vdW-DF-cx gives the (001) surface of Sr8N4O in F-43m (5.4 Å film) a surface energy per unit area of 0.7 J/m².

DFT-r2SCAN predicts that the Ag7 Cu3(101) surface in P4/mmm (8.4 Å thick layer) has a mean density of states in a window of roughly ±0.2 eV centred on EF of 0.310 states/eV per atom.

HISS predicts that the Au1 Br3 K1(100) surface in C2/m (21.5 Å thick layer) has an ionization energy of 6.5 eV.

r2SCAN-L gives HfMnIrRh in F-43m a computed band gap of 0.0 eV.

TASK predicts that a (001) thin film of Ba1 Mg1 S2 (about 9 Å thick, orientation given in the ordered crystal's axes, with lead in place of the outermost barium) has an electron affinity χ of 2.9 eV.

DFT-HSE06 gives a neutral Nb monovacancy (site 4 of 4) in As1 Nb6 P7 Ta2 in Amm2 (32 atoms per supercell) a computed HOMO-LUMO energy gap ΔEHL of 0.000 eV.

DFT-PBEsol gives the Ag5 Pd2(001) surface in C2/c (3.7 Å thick layer) a mean density of states in a window of roughly ±0.2 eV centred on EF of 0.445 states/eV per atom.

DFT-r2SCAN predicts that a neutral W monovacancy (next to 4 Ta and 4 W) in Mo1 Ta1 W2 in Pmmm (32-atom cell, chemical potentials of the pure elements) has a ΔEf of 4.0 eV.

MS-B86bl gives a neutral Y monovacancy in Ag1 Ca2 Y1 in P4mm (32 atoms per supercell) a mean density of states in a window of roughly ±0.4 eV centred on EF of 0.993 states/eV per atom.

DFT (LDA) predicts that the (100) surface of Sr2Sb in I4/mmm (12.4 Å film) has a computed band gap of 0.0 eV.

DFT-r2SCAN gives Au1 Ni2 Zr2 in P4/mbm a volume per atom of 16 Å³ per atom.

DFT-PBEsol gives the Ba1 Pd1 Rh1 Sb2(100) surface in P4/nmm (4.7 Å thick layer) a computed band gap of 0.0 eV.